DFT results

Within r2SCAN, Zn₂Ge₂P₃Bi (C2) is found to have a formation energy from the elements of -0.12 eV/atom.

Within PBEsol, LiNa₂CuO₂ (I4/mmm) is found to have a formation energy from the elements of -1.22 eV/atom.

B₂CTe (I4̄2d) was studied in RPA@r2SCAN, where its formation energy from the elements equals 0.39 eV/atom.

TaTiMo₄ (P3̄m1) was studied in PET-OMat-S (machine-learned potential), where its formation energy from the elements equals -0.11 eV/atom.